DFT results

A neutral iridium-on-antimony antisite defect in BiIrSb (space group P-1, #2) (relative to the pure elements, supercell of 36 atoms) was studied in DFT-LDA (remark: doubtful: it includes the strain energy of another functional's geometry), where its ΔE_f equals 3.80 eV.

A neutral tantalum vacancy defect in Ta2FeS6 (space group C2/m, #12) (relative to the pure elements, supercell of 27 atoms) was studied in MACE-MPA-0 (machine-learned potential) (remark: doubtful: it includes the strain energy of another functional's geometry), where its ΔE_f equals 5.59 eV.

Within LC-ωPBE+SOC, CdHgSe2 (space group P3m1) is found to have a calculated maximum gap around the Fermi energy of 4.745 eV and a calculated energy of the lowest unoccupied state relative to the highest occupied state of 4.745 eV.

Within HSE, a neutral selenium vacancy defect (5-fold site) in ZrSc6Se8 (space group I4/mmm, #139) (periodic cell with 30 atoms) is found to have a density of electronic states g(E) within roughly 0.4 eV on either side of the Fermi level of 0.385 states/eV per atom.

Within vdW-DF2, Ta3Nb3B8 (space group P-1) is found to have a density of electronic states g(E) within roughly 0.4 eV on either side of the Fermi level of 0.293 states/eV per atom.

The (100) surface of YPt3As (space group I4mm) (10.0 Å film) was studied in DFT-LDA, where its work function equals 4.28 eV.

Within r²SCAN, a neutral titanium-on-vanadium antisite defect (next to 4 Ti and 4 V) in IrV2Ti (space group F-43m, #216) (periodic cell with 32 atoms) is found to have a density of electronic states g(E) within roughly 0.4 eV on either side of the Fermi level of 0.842 states/eV per atom.

Within r2SCAN+rVV10, a neutral cadmium vacancy defect (site 2 of 8) in Cd8Se5Te3 (space group P3m1, #156) (relative to the pure elements, supercell of 48 atoms) (remark: doubtful: it includes the strain energy of another functional's geometry) is found to have a ΔE_f of 2.60 eV.

Within BEEF-vdW, a magnesium dopant on an indium site (site 2 of 2) in SnIn2CaTe4 (space group P2/m, #10) (1 out of 8) is found to have a density of electronic states g(E) within roughly 0.4 eV on either side of the Fermi level of 0.425 states/eV per atom.

Within GGA-PBEsol, a platinum dopant on an iridium site in Al3CoRhIr (space group P4mm, #99) (1 out of 4) is found to have a density of electronic states g(E) within roughly 0.4 eV on either side of the Fermi level of 0.367 states/eV per atom, a spin polarisation near the Fermi level of 8.74 %, a net spin magnetization integrated over the cell of 1.349 μ_B and a maximum local spin moment of 0.427 μ_B.

A tin dopant on a silicon site in Pt3Li4Si (space group R32, #155) (1 out of 4) was studied in MS0 (remark: doubtful: it includes the strain energy of another functional's geometry), where its substitution energy E_sub equals 1.20 eV.

Within HSE, a gallium dopant on an aluminum site in cryolite (trisodium hexafluoroaluminate) (1 out of 4) is found to have a calculated maximum gap around the Fermi energy of 8.883 eV and a calculated energy of the lowest unoccupied state relative to the highest occupied state of 8.883 eV.

CsICl6 (space group R-3m, #166) was studied in PET-MAD-S 1.6+D3(BJ) (machine-learned potential), where its volume per atom equals 31.5 Å³/atom.

the Pd4InSb3 (010) surface (space group Imm2, #44) (film 16.8 angstroms in thickness) was studied in r2SCAN+SOC, where its density of electronic states g(E) within roughly 0.2 eV on either side of the Fermi level equals 0.539 states/eV per atom.

ScAl3As4S16 (space group I-4) was studied in r²SCAN, where its volume per atom equals 24.9 Å³/atom.

A hafnium dopant on an yttrium site in Y3La5Sb8 (space group R-3m, #166) (1 out of 6) was studied in HSE, where its calculated energy of the lowest unoccupied state relative to the highest occupied state equals 0.000 eV.

A zinc dopant on a gold site (site 4 of 5) in Au5Sr4Ge3 (space group Cm, #8) (1 out of 15) was studied in SOGGA, where its density of electronic states g(E) within roughly 0.4 eV on either side of the Fermi level equals 0.353 states/eV per atom.

A neutral gold vacancy defect in InAu2Y2 (space group P4/mbm, #127) (periodic cell with 30 atoms) was studied in GGA-PBEsol, where its density of electronic states g(E) within roughly 0.4 eV on either side of the Fermi level equals 0.623 states/eV per atom.

Within GGA-PBEsol, the AgH3NBr (010) surface (space group P21/m, #11) (film 5.9 angstroms in thickness) is found to have an E_vac − E_VBM of 5.19 eV.

A ruthenium dopant on a titanium site in tialite (aluminium titanate) (16.7% Ru-doped) was studied in r²SCAN, where its net spin magnetization integrated over the cell equals 2 μ_B.

Within GGA-PBEsol, Sn2GaIn6 (space group C2/m, #12) is found to have a cell parameter a of 12.85 Å, a lattice constant b of 3.459 Å, a unit cell dimension c of 10.46 Å, a ρ of 7.365 g/cm3, a mean nearest-neighbor separation of 3.131 Å and an angle between the a and c axes of the conventional cell of 104.9 degrees.

Within GGA-PBEsol, a tellurium dopant on an arsenic site in In4N2AsSb (space group Pmm2, #25) (1 out of 4) is found to have a substitution energy E_sub of 0.04 eV.

Within DFT-LDA, a slab model of the (100) surface of BiMgCa (~9 Å thick, indexed on the ordered crystal's axes) is found to have a work function of 3.84 eV.

A neutral selenium vacancy defect (site 2 of 3) in Ga8Se3S5 (space group P3m1, #156) (periodic cell with 48 atoms) was studied in TASK, where its calculated maximum gap around the Fermi energy equals 1.234 eV and its calculated energy of the lowest unoccupied state relative to the highest occupied state equals 1.234 eV.